orthorhombic Na2SiP2 (Ibam, no. 72) / r2SCAN meta-GGA / elastic constant (C44): 9.6 GPa / elastic constant (C55): 15.3 GPa / elastic constant (C66): 19.2 GPa
monoclinic yttrium gallium sulfide (Y4Ga2S) (C2/m, no. 12) / r2SCAN meta-GGA / elastic constant (C46): 9.9 GPa
monoclinic manganese niobium sulfide (MnNbS5) (P2_1/m, no. 11) / r2SCAN+rVV10 / elastic constant (C44): 28.4 GPa / elastic constant (C55): 16.7 GPa / elastic constant (C66): 24.7 GPa / elastic constant (C15): -10.3 GPa / elastic constant (C25): -1.2 GPa / elastic constant (C35): -6.7 GPa
monoclinic Zn3Te2Se (Cc, no. 9) / r2SCAN+rVV10 / elastic constant (C11): 98.8 GPa / elastic constant (C12): 39.1 GPa / elastic constant (C13): 32.3 GPa / elastic constant (C22): 98.4 GPa / elastic constant (C23): 32.6 GPa / elastic constant (C33): 105 GPa